First-principles data

tetragonal AgCu [P4/mmm], +3% uniaxial strain parallel to [001] by MS2 -> D(E) averaged from about 0.2 eV below to about 0.2 eV above E$_F$ 0.266 states/eV per atom, avg. Fermi velocity v$_F$ 10.42 10⁵ m/s
rhombohedral Sc$_3$GaO$_6$ [R3], pressurized to 5 GPa by DFT-PBEsol -> relative volume variation -3.046 %
tetragonal SrSnPb$_2$ [P4/mmm], pressurized to 0.5 GPa by DFT-PBE -> volume 30.8 Å³ per atom
monoclinic SnSiN$_2$O [Cc] by DFT-PBEsol -> minimum optical phonon frequency ω$_{min}$ at the Γ point (imaginary modes negative) 112.7 1/cm